Calculated properties

| crystal | space group | case | functional | remark | result |
|---|---|---|---|---|---|
| extra Ga atom in FSG dielectric (SiOF) (7% F) | - | q = +2, midgap Fermi level, mean over the most stable site in each supercell | HSE06 on r2SCAN geometries | not checked against measurements; the glass is a bond-switching model | solution energy relative to an isolated Ga atom 1.30 eV |
| Co interstitial in a-Si3N4 | - | q = +3, midgap Fermi level, mean over the most stable site in each supercell | PBEsol on r2SCAN geometries | not checked against measurements; a learned potential made the glass; charge or spin leaves the guest in some cells; the guest binds to a flaw of the glass in some cells; an electronic state is unsure; this method may prefer other sites | formation energy with μ_Co = E(bulk Co) 4.98 eV; solution energy relative to an isolated Co atom -0.84 eV |
| tungsten mononitride (WN) | Pm-3m | point defect Co_W | optB86b-vdW on r2SCAN geometries | not checked against measurements | solution energy of Co relative to bulk Co and bulk W 2.14 eV |
| rhodium aluminide (RhAl) | Pm-3m | one C atom captured by the Al monovacancy, C adjacent to 1 Al and 4 Rh, including the cost of creating the vacancy, diamond as C source, elemental reservoir for the removed Al | PBEsol on rescaled r2SCAN geometries | not checked against measurements | dissolution energy neglecting zero-point vibrations 5.78 eV |
| platinum dialuminide (PtAl2) | Fm-3m | one C atom captured by the Pt monovacancy, C with 8 Al neighbors, incl. vacancy formation, μ_C from diamond, μ_Pt from pure Pt | PBEsol on rescaled r2SCAN geometries | not checked against measurements | dissolution energy neglecting zero-point vibrations 3.72 eV |
| copper dialuminide (CuAl2) | I4/mcm | one N atom captured by the Al monovacancy, N neighboring 4 Al, incl. Al vacancy formation, μ_N from N2(g), μ_Al from pure Al | PBEsol on rescaled r2SCAN geometries | not checked against measurements | dissolution energy neglecting zero-point vibrations -0.01 eV; ZPE-corrected solution energy (ZPE from r2SCAN) 0.02 eV |
| tantalum disilicide (TaSi2) | P6_222 | point defect Co_Si | r²SCAN | not checked against measurements | solution energy of Co relative to bulk Co and bulk Si 1.00 eV |
| an extra Zn atom in hydrogenated amorphous silicon carbide (SiC:H) with 42% H | - | charge +2, Fermi level at mid-gap, mean over cells' lowest sites | r²SCAN | not checked against measurements; the glass is a bond-switching model; charge or spin leaves the guest in some cells | formation energy with μ_Zn = E(bulk Zn) 4.16 eV; solution energy relative to an isolated Zn atom 2.69 eV |
| TiN | Fm-3m | Ta on Ti's site, rich limits set by the pure elements or spontaneous vacancies, ignoring other compounds | RPBE on r2SCAN geometries | not checked against measurements | defect formation energy of dissolved Ta, Ti-rich chemical potentials, bulk Ta reference 0.49 eV; defect formation energy of dissolved Ta, N-rich chemical potentials, bulk Ta reference -1.28 eV |
| TaTiN2 | I4_1/amd | point defect Ru_Ta, atomically ordered alloy | PBEsol on r2SCAN geometries | not checked against measurements | solution energy of Ru relative to bulk Ru and bulk Ta 3.80 eV |
| molybdenum (Mo) | Im-3m | point defect O_i, most favorable position, O 6-fold coordinated by Mo, with respect to O in gaseous O2 | r2SCAN+rVV10 on rescaled r2SCAN geometries | the same calculation in r2SCAN missed its lab check on heats of solution | dissolution energy neglecting zero-point vibrations -0.30 eV; ZPE-corrected solution energy (ZPE from r2SCAN) -0.29 eV |
| amorphous ZrO2 | - | one He atom, at one cell's lowest site, centred 2.38 Å from the nearest atom of the undisturbed glass, closest contact He to O 2.41 Å | rev-vdW-DF2 on r2SCAN+rVV10 geometries | not checked against measurements; a learned potential made the glass | energy of solution from the gas phase (negative if energetically favourable) 0.20 eV |